Simulation summary

r²SCAN + spin-orbit coupling run on Li2C2O4 [No. 14], electron carriers finished: Seebeck coefficient at 600 K (doping 1e+18 per cm³) = -776 μV/K, Seebeck coefficient at 600 K (doping 1e+19 per cm³) = -578 μV/K, Seebeck coefficient at 600 K (doping 1e+20 per cm³) = -379 μV/K, Seebeck coefficient at 600 K (doping 1e+21 per cm³) = -183 μV/K